cubic O$_3$TiV (Pm$\bar{3}$m) / GGA-PBEsol (remark: not the ground state) / formation enthalpy: -1.97 eV atom⁻¹
VMo3Se5Te3 (P3m1) / rVV10 / formation enthalpy: -0.29 eV atom⁻¹
hexagonal La$_2$NiPdSn$_2$ (P$\bar{6}$m2) / AM05 / formation enthalpy: -0.71 eV atom⁻¹
TiTaSTe3 (P3m1) / rVV10 / formation enthalpy: -0.63 eV atom⁻¹
hexagonal ordered InTe$_{0.5}$Se$_{0.5}$ (P6$_3$mc) / rev-vdW-DF2 / formation enthalpy: -0.38 eV atom⁻¹
rhombohedral caesium hexafluorobromate (R$\bar{3}$m) / r²SCAN / formation enthalpy: -1.62 eV atom⁻¹
monoclinic NbRb$_3$Se$_3$Te (Cc) / PET-OMAD-S+D3(BJ) (machine-learned potential) / formation enthalpy: -0.95 eV atom⁻¹
tetragonal Al$_2$FeRh$_3$ (P4/mmm) / PET-OMat-S (machine-learned potential) / formation enthalpy: -0.75 eV atom⁻¹
trigonal Al$_3$As$_3$GaP (P3m1) / PET-OMAD-S (machine-learned potential) / formation enthalpy: -0.43 eV atom⁻¹
monoclinic Cd$_2$Ge$_3$O$_8$ (C2/m) / LDA / formation enthalpy: -1.90 eV atom⁻¹
monoclinic Co$_3$Ni$_2$Pt (P2/m) / GGA-PBEsol / formation enthalpy: 0.00 eV atom⁻¹
tetragonal CsNSi (P4/nmm) / GGA-PBEsol / formation enthalpy: 0.10 eV atom⁻¹
theta-TaN (P-6m2) / TPSS / formation enthalpy: -1.20 eV atom⁻¹ [measured: TaN (phase not stated): formation enthalpy = -58.2 kcal/mol (298 K)]
rhombohedral InNSc$_2$ (R$\bar{3}$m) / AM05 (remark: doubtful: it includes the strain energy of another functional's geometry) / formation enthalpy: -1.35 eV atom⁻¹
cubic lanthanum hexaboride (Pm$\bar{3}$m) / r²SCAN / formation enthalpy: -0.63 eV atom⁻¹ [measured: formation enthalpy = -400 kJ/mol (cubic hexaboride)]
NbCrPt6 (P4/mmm) / SevenNet-l3i5 (machine-learned potential) / formation enthalpy: -0.42 eV atom⁻¹